DFT results

We ran N12 on substitutional iodine on the selenium site (next to 1 Hf and 2 Ti) in a sheet of HfTi2VSe8 (substituted fraction x = 1/16) (remark: doubtful) and found that its electron work function is 5.15 eV.
When CrB-type YGe(100) surface (film thickness 6.4 Å) is calculated with optPBE-vdW, the electron work function is 3.97 eV.
We ran DFT (r2SCAN) on CaPd2Sn(10-10) surface (space group P6_3/mmc) (film thickness 11.8 Å) and found that its electron work function is 3.47 eV.
When substitutional carbon on the nitrogen site in a sheet of zirconium nitride chloride (substituted fraction x = 1/8) is calculated with DFT (r2SCAN), the electron work function is 6.91 eV.
We ran BEEF-vdW on Hf3Si2(100) surface (space group P4/mbm) (film thickness 7.0 Å) and found that its electron work function is 4.05 eV.
When PtNi3(100) surface (space group I4/mmm) (film thickness 9.0 Å) is calculated with optB88-vdW, the electron work function is 5.06 eV.
When TiW2Mn(110) surface (space group F-43m) (film thickness 4.3 Å) is calculated with rMS-RPBEl, the electron work function is 4.30 eV.
We ran DFT (r2SCAN) on a slab cut parallel to the (010) plane of Hf3Pd2NiGaAl2 (~12 Å thick ({10-10} of the parent hexagonal lattice)) and found that its electron work function is 4.13 eV.
We ran v2-sregTM on a sheet of Zr3NbS8 (space group R-3m) (1 layer) and found that its electron work function is 5.46 eV.
We ran DFT (LDA) on the (001) surface of YNi2Zn4 (space group P42/mnm) (8.0 Å film) and found that its electron work function is 4.05 eV.
We ran HSE12s on IrNi5Zn6(010) surface (space group Cmmm) (film thickness 12.2 Å) and found that its electron work function is 4.45 eV.
We ran hybrid DFT (HSE06) on V2Sn(101) surface (space group I4/mmm) (film thickness 15.2 Å) and found that its electron work function is 3.46 eV.
We ran hybrid DFT (HSE06) on a slab cut parallel to the (010) plane of LaIrAl (ca. 8 Å thick, in the ordered crystal's own setting) and found that its electron work function is 2.99 eV.
We ran r2SCAN+SOC on Au2Ag8Zn(110) surface (space group C2/m) (film thickness 7.8 Å) and found that its electron work function is 4.20 eV.
When MgNb2Ir3(110) surface (space group P4/mmm) (film thickness 6.2 Å) is calculated with HSE03, the electron work function is 4.40 eV.
When CsCl-type thorium monoantimonide(110) surface (film thickness 16.2 Å) is calculated with hybrid DFT (HSE06), the electron work function is 3.60 eV.